## a shorted capacitor of tetragonal (P4mm) PbTiO3 (001) between SrO-ended SrRuO3(001) electrodes, 21 cation planes thick, ending in TiO2, cubic perovskite SrRuO3 strained to fit the film, abrupt single-domain model, at the interface that the polarization points toward
r2SCAN+rVV10 results
remark: not checked against measurements
interfacial separation (outermost film cations to first electrode plane): 1.93 angstrom
corrugation of the electrode plane nearest the film: 0.23 angstrom
net Bader charge on the half of the electrode adjacent to the interface: 0.18 e/nm²
average Bader charge per O atom in the film's outermost O layer: -1.29 e
height of the film's outermost O atom relative to its last cation plane: -0.15 angstrom

## short-circuited W(110)/Pca2_1-Hf₀.₅Zr₀.₅O₂(001)/W(110) heterostructure, 8 cation planes thick, ordered alloy, bcc W strained to fit the film, abrupt single-domain model, polarization counted from cubic fluorite, with 1/2 O removed and 1/2 F added for each outermost cation at its top interface, polarized away from the top interface, at the interface that the polarization points toward
r2SCAN+rVV10 results
remark: not checked against measurements
interfacial separation (outermost film cations to first electrode plane): 2.54 angstrom
corrugation of the electrode plane nearest the film: 0.35 angstrom
net Bader charge on the half of the electrode adjacent to the interface: -0.13 e/nm²
average Bader charge per O atom in the film's outermost O layer: -1.26 e
height of the film's outermost O atom relative to its last cation plane: 0.89 angstrom

## short-circuited Ru(0001)/Pca2_1-Hf₀.₅Zr₀.₅O₂(111)/Ru(0001) heterostructure, 6 cation planes thick, ordered alloy, hcp Ru strained to fit the film, abrupt single-domain model, polarization counted from cubic fluorite, with W in place of all the outermost cations and 1 O added for each outermost cation at its top interface, polarized away from the top interface, at the interface that the polarization points away from
r2SCAN+rVV10 results
remark: not checked against measurements; the film became distorted at an interface; the film reconstructed here
interfacial separation (outermost film cations to first electrode plane): 3.57 angstrom
corrugation of the electrode plane nearest the film: 0.13 angstrom
net Bader charge on the half of the electrode adjacent to the interface: 3.81 e/nm²
average Bader charge per O atom in the film's outermost O layer: -0.95 e
height of the film's outermost O atom relative to its last cation plane: 1.93 angstrom

## parallel-plate capacitor of wurtzite-type Al₀.₆₇Sc₀.₃₃N(0001) with both Al(111) plates grounded, 8 cation planes thick, ordered alloy with zigzag chains of the rarer cation, fcc Al strained to fit the film, abrupt single-domain model, with 1/3 O added for each outermost cation at its top interface, polarized away from the top interface, at the interface that the polarization points toward
r2SCAN+rVV10 results
remark: not checked against measurements; an electrode reconstructed
interfacial separation (outermost film cations to first electrode plane): 2.72 angstrom
corrugation of the electrode plane nearest the film: 0.06 angstrom
net Bader charge on the half of the electrode adjacent to the interface: -2.79 e/nm²
average Bader charge per N atom in the film's outermost N layer: -2.24 e
height of the film's outermost N atom relative to its last cation plane: -0.49 angstrom

## a shorted capacitor of wurtzite AlN (0001) between LaO-ended LaNiO3(001) electrodes, 8 cation planes thick, cubic perovskite LaNiO3 strained to fit the film, abrupt single-domain model, at the interface that the polarization points away from
r2SCAN+rVV10 results
remark: not checked against measurements; an electrode reconstructed
interfacial separation (outermost film cations to first electrode plane): 2.88 angstrom
corrugation of the electrode plane nearest the film: 0.15 angstrom
net Bader charge on the half of the electrode adjacent to the interface: 3.16 e/nm²
average Bader charge per N atom in the film's outermost N layer: -2.25 e
height of the film's outermost N atom relative to its last cation plane: 0.58 angstrom

## short-circuited TiC(111)/wz-GaN(0001)/TiC(111) heterostructure with each electrode terminated by its C plane, 8 cation planes thick, rock-salt TiC strained to fit the film, single domain, at the interface that the polarization points away from
r2SCAN+rVV10 results
remark: not checked against measurements; an interface reacted
interfacial separation (outermost film cations to first electrode plane): 0.89 angstrom
corrugation of the electrode plane nearest the film: 0.00 angstrom
net Bader charge on the half of the electrode adjacent to the interface: 7.38 e/nm²
average Bader charge per N atom in the film's outermost N layer: -1.48 e
height of the film's outermost N atom relative to its last cation plane: 2.22 angstrom

## tetragonal (P4mm) PbZr₀.₅Ti₀.₅O₃(001) sandwiched between short-circuited Pt(001) electrodes, 17 cation planes thick, ending in PbO, ordered alloy, fcc Pt strained to fit the film, abrupt single-domain model, at the interface that the polarization points toward
r2SCAN+rVV10 results
remark: not checked against measurements
interfacial separation (outermost film cations to first electrode plane): 2.61 angstrom
corrugation of the electrode plane nearest the film: 0.07 angstrom
net Bader charge on the half of the electrode adjacent to the interface: -1.76 e/nm²
average Bader charge per O atom in the film's outermost O layer: -1.20 e
height of the film's outermost O atom relative to its last cation plane: -0.29 angstrom

## parallel-plate capacitor of wurtzite-type Al₀.₆₇Sc₀.₃₃N(0001) with both Pt(111) plates grounded, 8 cation planes thick, ordered alloy with zigzag chains of the rarer cation, fcc Pt strained to fit the film, abrupt single-domain model, with 1/3 N removed and 1/3 O added for each outermost cation at its top interface, polarized away from the top interface, at the interface that the polarization points toward
r2SCAN+rVV10 results
remark: not checked against measurements
interfacial separation (outermost film cations to first electrode plane): 2.42 angstrom
corrugation of the electrode plane nearest the film: 0.09 angstrom
net Bader charge on the half of the electrode adjacent to the interface: -5.25 e/nm²
average Bader charge per N atom in the film's outermost N layer: -2.18 e
height of the film's outermost N atom relative to its last cation plane: -0.47 angstrom